Formula, Case, Theory, Remark, Net Bader charge on the adsorbate [e], Work function change on adsorption [eV], Highest harmonic wavenumber of the adsorbate [cm-1]
"adsorbed NH₂NH on Ir(211) bearing 1.6 preadsorbed 1,1,1,5,5,5-hexafluoroacetylacetonate (hfac) groups per nm²", "1.82 nm² cell, hfac: hexafluoroacetylacetonate", rev-vdW-DF2, -, 0.00, -0.34, 3355
SiH₃ coadsorbed with acac on Rh(211) (acac preadsorbed at 1.7 nm⁻²), "1.78 nm² cell, acac: acetylacetonate", rev-vdW-DF2, an adsorbed state may be short-lived, 0.59, 0.07, 1640
CH₂OH on (CH₃)₃CN-precovered Mo(110) (2.9 (CH₃)₃CN/nm²), A = 1.75 nm², rev-vdW-DF2, -, -0.54, -0.16, 3517